crystal; space group; system; functional; remark; result
intermetallic Y3RhIr2; P4/mmm; 193Ir Mössbauer effect; r²SCAN; -; electric quadrupole splitting at the iridium nucleus -0.13 mm/s
Cu2GeSe1.467S1.533; Imm2; random substitutional alloy; HSE06; -; conduction band edge near k = (0, 1, 0.27) relative to the VBM 0.36 eV
intermetallic TiNb6V; Cmmm; -; r²SCAN with spin–orbit coupling; -; "orbital magnetic moment of titanium with spins along the b axis -0.026 μ_B; orbital contribution to the Ti magnetic moment with spins oriented along the a axis -0.025 μ_B; orbital contribution to the V magnetic moment with spins oriented along the a axis -0.050 μ_B"
SrCaNiGa; R3m; -; r²SCAN+rVV10; -; "modulus of rigidity (G) 4.3 GPa; Young's modulus of elasticity 12.1 GPa; universal anisotropic index 5.7"
La6Ir2PtN; P21/c; 193Ir Mössbauer spectrum; r²SCAN; -; "electric quadrupole splitting at the iridium nucleus 3.87 mm/s; principal EFG component Vzz at the Ir site 24.7 ×10²¹ V/m²; electric field gradient asymmetry η at the iridium nucleus 0.31"
AlIrBr6 (aluminum iridium bromide); C2; -; r²SCAN+rVV10; -; "root mean square displacement (RMSD) of Br along the crystallographic a axis at 298 K 0.111 angstrom; RMS atomic displacement (Br, b axis, 298 K) 0.110 angstrom; r.m.s. amplitude of thermal vibration of Br along the c-axis at T = 298 K 0.122 angstrom"
intermetallic La2IrZn7; P-4m2; -; r²SCAN; -; "electric field gradient asymmetry η at the lanthanum nucleus 0.12; principal EFG component Vzz at the Ir site 3.48 ×10²¹ V/m²; electric field gradient asymmetry η at the iridium nucleus 0.00"
a-AlScO3/GaAs; -; -; r²SCAN; "a learned potential made the glass; this method failed its lab check"; "dielectric film density 3.316 g/cm3; insulator ε∞ 3.418"
Pn-3m Cu2O(110) on Fm-3m PbSe(110); -; -; r²SCAN+rVV10; -; interface dipole (ID) 0.39 eV
MgGeAs2(101) (I-42d) contacted by Mo2C(010) (Pbcn); -; -; r²SCAN+rVV10 with HSE06 band edges; this method failed a lab check: a barrier's change between two metals on one substrate; "Schottky barrier Φn 1.04 eV; Schottky barrier Φp 0.47 eV"
Tl2B12H12; Fm-3; T/K = 300; r²SCAN; -; "median MFP of heat-carrying phonons 12 nm; median heat-carrier speed 1.3 km/s; median phonon lifetime (heat-carrying modes) 10 ps"
AgOCN; P21/m; -; r²SCAN+rVV10; -; "one-dimensional rms displacement of Ag atoms at 0 K 0.057 angstrom; one-dimensional rms displacement of C atoms at 0 K 0.069 angstrom; one-dimensional rms displacement of O atoms at 0 K 0.085 angstrom; one-dimensional rms displacement of N atoms at 0 K 0.074 angstrom"
Mg2HgSe3; Cc; -; r²SCAN+rVV10; -; "one-dimensional rms displacement of Mg atoms at 0 K 0.062 angstrom; one-dimensional rms displacement of Hg atoms at 0 K 0.047 angstrom; one-dimensional rms displacement of Se atoms at 0 K 0.047 angstrom"
intermetallic Ca4Pt3Au; Pmm2; 197Au Mössbauer effect; r²SCAN; -; "electric quadrupole splitting at the gold nucleus 2.16 mm/s; principal EFG component Vzz at the Au site 19.9 ×10²¹ V/m²; electric field gradient asymmetry η at the gold nucleus 0.38"
Zr3NiPt2Ga2Al; Amm2; -; r²SCAN; -; "principal EFG component Vzz at the Pt site 31.1 ×10²¹ V/m²; electric field gradient asymmetry η at the platinum nucleus 0.24"
CuAuSe4; P2/c; -; r²SCAN; -; "principal EFG component Vzz at the Au site 22.2 ×10²¹ V/m²; electric field gradient asymmetry η at the gold nucleus 0.40"
intermetallic SrAu6Al; R-3m; -; r²SCAN; -; "principal EFG component Vzz at the Au site -12.9 ×10²¹ V/m²; electric field gradient asymmetry η at the gold nucleus 0.44"
Ca2LaAu6; P6/mmm; -; r²SCAN; -; "principal EFG component Vzz at the Au site 28.6 ×10²¹ V/m²; electric field gradient asymmetry η at the gold nucleus 0.03; Au NQCC (absolute value) 378 MHz; highest-frequency Au NQR line 189 MHz"
V2Ni8B (vanadium nickel boride); Immm; -; r²SCAN; -; "Curie temperature (Tc) 15 K; T_ord (mean field) 20 K; asymptotic Curie temperature 20 K"
C14H13BrHgI2N4; P-1; -; r²SCAN+rVV10; -; "principal EFG component Vzz at the Hg site 23.1 ×10²¹ V/m²; electric field gradient asymmetry η at the mercury nucleus 0.32; Hg NQCC (absolute value) 216 MHz; highest-frequency Hg NQR line 110 MHz"
Cu3TiO4 (copper titanium oxide); C2/m; -; r²SCAN+U shifted to the HSE06 gap; -; "calculated absorption onset relative to the band gap 0.18 eV; direct optical absorption onset E_onset at 10 μm⁻¹ 2.35 eV; α_dir(589 nm) 0.00 per μm; η_max of an ideal 0.5 μm thick solar cell (direct transitions only) 14.4 %"
K2HgBr4 (potassium mercury bromide); Pbam; -; r²SCAN+rVV10; -; "Hg NQCC (absolute value) 270 MHz; highest-frequency Hg NQR line 136 MHz"
intermetallic PtCu4Au2; I4/mmm; -; r²SCAN; -; "principal EFG component Vzz at the Au site -23.5 ×10²¹ V/m²; electric field gradient asymmetry η at the gold nucleus 0.69; Au NQCC (absolute value) 311 MHz; highest-frequency Au NQR line 167 MHz"
La3Au3Sb4 (lanthanum gold antimonide); I-43d; T/K = 600; r²SCAN+rVV10; -; phonon frequency below which 50% of the heat is carried 26 cm^-1